At the rev-vdW-DF2 level, the splitting of adsorbed CoCl2 into adsorbed CoCl and one chlorine adatom on Si-terminated CoSi2(111) with silicon predeposited at an areal density of 16.1 atoms/nm² (in-plane cell area 1.12 nm²) shows a TS Co···Cl distance (bond cleavage) of 2.62 Å, a ν_imag of the transition state (magnitude, slab frozen) of 123 1/cm, a transition-state net Bader charge of the adsorbate of -1.44 e and a zero-point energy correction to the forward activation energy of -0.02 eV.